Simulation summary

OsAlBiO6 (P312) | r2SCAN | heat of formation -1.75 eV per atom
C28H26Cu2N6S4 (P-1) | r2SCAN+rVV10 | energy spacing of the two uppermost valence bands 0.05 eV